Simulation summary

| Crystal | Symmetry | Case | Functional | Lattice constant a [Å] | Lattice constant b [Å] | Lattice constant c [Å] | Mean distance from the doped site to its 6 nearest neighbours [Å] | Change in volume per atom [%] |
|---|---|---|---|---|---|---|---|---|
| Zr6C5O | C2/m | N(C) defect (site 1 of 3), 1 in 20 | DFT (r2SCAN) | 5.741 | 9.951 | 5.742 | 2.341 | -0.314 |